First-principles data

compound & space group & case & functional & result \\
\hline
indium zirconium telluride (InZrTe) & P4/nmm & - & mBEEF & density of states N(E) averaged over approximately E$_F$ ± 0.2 eV 0.705 states/eV per atom \\
Ba-Ir-Ni-Ga compound BaIrNiGa & R3m & - & r²SCAN & density of states N(E) averaged over approximately E$_F$ ± 0.2 eV 0.739 states/eV per atom; mean carrier speed at the Fermi energy 2.431 10⁵ m/s; direction-averaged Drude plasma frequency 2.134 eV; ab-plane unscreened plasma frequency 2.519 eV; c-axis Drude plasma frequency 0.982 eV; ⟨ρλ⟩ (orientational average) 35.52 10⁻¹⁶ Ω m² \\
hafnium niobium silicide (HfNbSi) & Ima2 & - & HISS & density of states N(E) averaged over approximately E$_F$ ± 0.2 eV 0.447 states/eV per atom \\
platinum telluride (PtTe) & R-3m & (0001) in-plane biaxial strain of +1.6% & HSE06+D3(BJ) & density of states N(E) averaged over approximately E$_F$ ± 0.2 eV 0.368 states/eV per atom; mean carrier speed at the Fermi energy 10.03 10⁵ m/s; strain energy E$_s$ 5.877 meV atom⁻¹; average in-plane normal stress (+ tensile, − compressive) 2.748 GPa \\
lanthanum ruthenium germanide (LaRu$_2$Ge$_2$) & I4/mmm & - & r²SCAN & density of states N(E) averaged over approximately E$_F$ ± 0.2 eV 0.409 states/eV per atom; direction-averaged Drude plasma frequency 4.003 eV; ab-plane unscreened plasma frequency 3.185 eV; c-axis Drude plasma frequency 5.272 eV; ⟨ρλ⟩ (orientational average) 17.61 10⁻¹⁶ Ω m²; in-plane ρ$_0$ × λ (⊥ c) 26.72 10⁻¹⁶ Ω m² \\
cubic CeAu2Al & No. 225 & lattice fixed to that of CeAu2In & r²SCAN & density of states N(E) averaged over approximately E$_F$ ± 0.2 eV 0.739 states/eV per atom; spin polarization near E$_F$ 27.83 %; maximum atom-resolved spin moment 0.916 Bohr magnetons \\
scandium indium sulfide (Sc$_2$In$_2$S) & R-3m & under uniaxial strain of -1.5% in the [11-20] direction, other dimensions fixed & GGA-PBEsol & density of states N(E) averaged over approximately E$_F$ ± 0.2 eV 0.635 states/eV per atom; strain energy E$_s$ 1.685 meV atom⁻¹; uniaxial tensile stress (negative in compression) -1.643 GPa \\
Nb-Rh-Hg compound NbRh$_2$Hg & I4/mmm & - & DFT-LDA & density of states N(E) averaged over approximately E$_F$ ± 0.2 eV 0.422 states/eV per atom; mean carrier speed at the Fermi energy 5.728 10⁵ m/s \\
Y-Zr-Al compound Y$_2$ZrAl$_6$ & P6/mmm & cell parameters taken from Sc$_2$ZrAl$_6$ & r²SCAN & density of states N(E) averaged over approximately E$_F$ ± 0.2 eV 0.287 states/eV per atom \\
Nb3Mn2Pd & P4/mmm & - & vdW-DF-C09 & density of states N(E) averaged over approximately E$_F$ ± 0.2 eV 0.595 states/eV per atom \\
Au$_3$SbSe$_4$ & I-42m & - & GGA-PBEsol & density of states N(E) averaged over approximately E$_F$ ± 0.2 eV 0.436 states/eV per atom; isotropic shear modulus μ (Hill approximation) 11.05 GPa; Young's modulus E in the Hill approximation 31.44 GPa; c$_{11}$ 76.99 GPa; c$_{12}$ 63.76 GPa; c$_{13}$ 63.41 GPa \\
ZrTi3O2S2 & P3m1 & - & HSE12s & density of states N(E) averaged over approximately E$_F$ ± 0.2 eV 0.527 states/eV per atom \\
WMoTiC3 & P-6 & - & rev-vdW-DF2 & density of states N(E) averaged over approximately E$_F$ ± 0.2 eV 0.725 states/eV per atom \\
NbRuIrCo & Pmmm & - & DFT-LDA & density of states N(E) averaged over approximately E$_F$ ± 0.2 eV 0.812 states/eV per atom; mean carrier speed at the Fermi energy 4.248 10⁵ m/s \\
LuZrGe4 & Pm & - & HSE & density of states N(E) averaged over approximately E$_F$ ± 0.2 eV 0.247 states/eV per atom \\
Mg-Pd-Sn compound Mg$_4$PdSn & I422 & cell parameters taken from Mg$_4$PdAl & r²SCAN & density of states N(E) averaged over approximately E$_F$ ± 0.2 eV 0.381 states/eV per atom \\
tin silicide (Sn$_7$Si) & I-42m & - & DFT-LDA & density of states N(E) averaged over approximately E$_F$ ± 0.2 eV 0.482 states/eV per atom \\
Nb2GaSb3 & P-4m2 & - & AM05 & density of states N(E) averaged over approximately E$_F$ ± 0.2 eV 0.306 states/eV per atom \\
palladium platinum germanide (PdPtGe) & P4/nmm & cell parameters taken from PdNiGe & LDA (VWN) & density of states N(E) averaged over approximately E$_F$ ± 0.2 eV 0.136 states/eV per atom \\
strontium mercury indium germanide (SrHgIn$_2$Ge) & I4mm & -2.4% (110) biaxial strain, out-of-plane dimension fixed & DFT-LDA & density of states N(E) averaged over approximately E$_F$ ± 0.2 eV 0.298 states/eV per atom \\
Mg-Ti-Pd compound Mg$_2$Ti$_2$Pd & I4/mmm & - & HISS & density of states N(E) averaged over approximately E$_F$ ± 0.2 eV 0.840 states/eV per atom \\
Cu2GeS2Se & Imm2 & +1% biaxial strain in the (001) plane & DFT-LDA & density of states N(E) averaged over approximately E$_F$ ± 0.2 eV 0.058 states/eV per atom; strain energy E$_s$ 1.144 meV atom⁻¹; average in-plane normal stress (+ tensile, − compressive) 0.946 GPa \\
Hf-Ti-Zn-Cu compound HfTiZnCu & P4mm & - & HSE & density of states N(E) averaged over approximately E$_F$ ± 0.2 eV 0.261 states/eV per atom; mean carrier speed at the Fermi energy 6.073 10⁵ m/s \\
Nb-W compound NbW & Fd-3m & - & GGA-PBEsol & density of states N(E) averaged over approximately E$_F$ ± 0.2 eV 0.620 states/eV per atom; mean carrier speed at the Fermi energy 7.637 10⁵ m/s \\
Nb-Mo-Cu compound NbMoCu & P4/nmm & - & HSE & density of states N(E) averaged over approximately E$_F$ ± 0.2 eV 0.535 states/eV per atom \\
Rh-Cu-In compound RhCu$_2$In & P4/mmm & +1.2% strain applied along the [001] axis & HSE & density of states N(E) averaged over approximately E$_F$ ± 0.2 eV 0.184 states/eV per atom; mean carrier speed at the Fermi energy 8.027 10⁵ m/s; strain energy E$_s$ 0.744 meV atom⁻¹; uniaxial tensile stress (negative in compression) 1.611 GPa \\
WRu3N4 & Cmm2 & - & HSE & density of states N(E) averaged over approximately E$_F$ ± 0.2 eV 0.212 states/eV per atom \\
Mo-Rh-Al compound MoRh$_3$Al$_2$ & P4/mmm & - & LDA (VWN) & density of states N(E) averaged over approximately E$_F$ ± 0.2 eV 0.401 states/eV per atom \\
Zr2S & P63/mmc & - & HSE & density of states N(E) averaged over approximately E$_F$ ± 0.2 eV 0.315 states/eV per atom \\
CdSn$_4$S$_3$Se$_2$ & I4mm & cell parameters taken from Pb$_4$CdS$_3$Se$_2$ & vdW-DF-cx & density of states N(E) averaged over approximately E$_F$ ± 0.2 eV 0.035 states/eV per atom \\
Hf-Zr-Cu compound HfZr$_3$Cu$_2$ & P4mm & - & r²SCAN+D3(BJ)-ATM & density of states N(E) averaged over approximately E$_F$ ± 0.2 eV 0.529 states/eV per atom \\
cubic Laves phase Cr$_2$Zr & - & - & GGA-PBEsol & density of states N(E) averaged over approximately E$_F$ ± 0.2 eV 0.670 states/eV per atom; isotropic shear modulus μ (Hill approximation) 54.77 GPa; Young's modulus E in the Hill approximation 150.2 GPa; c$_{11}$ 264.5 GPa; c$_{12}$ 159.2 GPa; c$_{44}$ 56.23 GPa \\